Computed values

* Ti substituting for Sc at the coincidence interface of Al3Sc(111) with Ti-terminated TiN(111), 1 solute per 0.87 nm², 1:4 surface unit cell match, twist angle 0°, TiN strain -3.4% and -3.4%: r2SCAN (remark: not checked against measurements; an idealized interface, with no sites tried inside the TiN; the conductor would break within itself first) free-surface segregation energy from a substitutional site in bulk Al3Sc (negative if bound) (solute on the TiN fracture surface) 2.79 eV
* Cu substituting for Al at the coincidence interface of Al3Sc(111) with Ru(0001), one solute atom per 0.87 nm², matched at 3:13 surface cells, rotated by 16.1°, Ru strained by 2.7% and 2.7%: r2SCAN (remark: not checked against measurements; an idealized interface, with no sites tried inside the Ru; the conductor would break within itself first) free-surface segregation energy from a substitutional site in bulk Al3Sc (negative if bound) (solute on the Al3Sc fracture surface) 0.48 eV
* Cu substituting for Sc at the coincidence interface of Al3Sc(111) with Ta-terminated WC-type TaN(0001), one solute atom per 0.87 nm², matched at 1:4 surface cells, rotated by 0°, TaN strained by -1.6% and -1.6%: r2SCAN (remark: not checked against measurements; an idealized interface, with no sites tried inside the TaN; the host has moments that may be an artifact; the conductor would break within itself first) free-surface segregation energy from a substitutional site in bulk Al3Sc (negative if bound) (solute on the Al3Sc fracture surface) -0.54 eV